- BaLa₂MgO₅ [I4/mcm, no. 140], compare: mixture: LDA against the same mixture ΔE_LDA vs. competing-phase mixture 22 meV per atom
- orthorhombic tritantalum pentanitride, compare: mixture: LDA against the same mixture ΔE_LDA vs. competing-phase mixture 17 meV per atom
- CsBaInTe₃ [Cmcm, no. 63], compare: mixture: LDA against the same mixture ΔE_LDA vs. competing-phase mixture 50 meV per atom